Calculated properties

formula, case, functional, remark, result
Al(CH3CH(CH2)CH3)(iPr-amd) adsorbed on Al-terminated Ni2Al3(10-11), "iPr-amd: N,N'-diisopropylacetamidinate", r²SCAN+rVV10//rev-vdW-DF2, the same calculation in rev-vdW-DF2 missed its lab check, "formation energy relative to Al(s), CH₄(g), NH₃(g) and H₂(g) 7.16 eV"
cyclo-CCH₂CH₂CHCHCH₂CHCH_ads at the Rh(100) surface, -, r²SCAN+rVV10//rev-vdW-DF2, the same calculation in rev-vdW-DF2 missed its lab check, formation energy ΔEf with respect to gaseous CH₄ and H₂ 6.48 eV
SiH₂ adsorbate on the Si-terminated (011) surface of IrSi (axis setting b < a < c) precovered with 15.3 Si atoms per nm², simulation cell of 1.57 nm² in the surface plane, rev-vdW-DF2, this method missed its lab check on clean surfaces; the surface itself rearranges; the layer is metastable, formation energy ΔEf with respect to gaseous SiH₄ and H₂ -0.78 eV
Si vacancy near the interface of Hf₀.₅Zr₀.₅O₂/SiO₂ on (001)-oriented Si, "1.7 Å from interface 1 into the Si, upper (001) Si face in contact with SiO₂, 4×Si bonds at the site, EF at Si valence-band top, chemical potential from Si", HISS, one site in one model; includes a wider rearrangement of the stack; not checked against measurements, formation energy of the defect with charge q = 0 3.38 eV; formation energy of the defect with charge q = -1 4.91 eV
interface-adjacent O vacancy for o-HfO₂(100) on a-SiO₂, "1.8 Å into the orthorhombic HfO2 from interface 1, at a site bonded to 3 Hf, Fermi level at the VBM of orthorhombic HfO2, against O2 molecules", HISS, one site in one model; not checked against measurements, formation energy of the defect with charge q = +1 2.27 eV; formation energy of the defect with charge q = 0 6.90 eV; formation energy of the defect with charge q = -1 12.94 eV; formation energy of the defect with charge q = -2 18.46 eV
MoO(OH)Cl2 adsorbed on Mo/Si-terminated tetragonal MoSi2(110), -, RPBE//rev-vdW-DF2, the same calculation in rev-vdW-DF2 missed its lab check, "formation energy relative to Mo(s), HCl(g), H₂O(g) and H₂(g) -2.76 eV"
Ga on Si's site near the interface of pseudomorphic Si0.75Ge0.25 on Si(001), "2.0 Å into the Si from interface 1, at a site bonded to 4 Si, Fermi level at the VBM of Si0.75Ge0.25, against α-Ga and Si", r²SCAN, one site in one model; not checked against measurements, formation energy of the defect with charge q = -1 0.56 eV
AlH(CH₃)* on Al/Ni-terminated NiAl(110) precovered with 7.5 CH₃/nm², simulation cell of 0.94 nm² in the surface plane, optB88-vdW//rev-vdW-DF2, the same calculation in rev-vdW-DF2 missed its lab check on clean surfaces; the layer rearranges into a lower form than its reference, reaction energy for formation from Al(s) and CH₄(g) -0.34 eV; ΔΔE_ads vs. clean surface (positive = weaker binding) 0.20 eV